W2C in Pbcn, (001) surface, ending in half a plane of C over W
functional: DFT-r2SCAN
work function: 5.23 eV
experimental value: W2C (phase not stated): work function 3.8 eV

Ca5Ag2Ga in I4/mcm, (001) surface, ending in Ga over 2 Ca
functional: DFT-r2SCAN
work function: 3.74 eV

Pt2Pd4La2B (110) in I4/mmm, terminated by Pd2Pt2B over Pd
functional: DFT-r2SCAN
work function: 4.96 eV

AuMg4Ca (100) in Pmma, terminated by Mg over Mg and Mg
functional: DFT-r2SCAN
work function: 3.58 eV